Simulation summary

Calculations on sinoite (Si$_{2}$ON$_{2}$) with HSE06 yield a minimum vertical separation between the two lowest conduction bands near the CBM (HSE06, up to 5 eV) of 1.22 eV.